## Y2Fe14B (P42/mnm)
r2SCAN0 results
spin moment of yttrium: 0.57 μB
spin moment of iron: 3.25 μB
spin moment of boron: 0.38 μB
experiment: ordered moment 1.95 μB (for Fe, 4c site, neutron diffraction)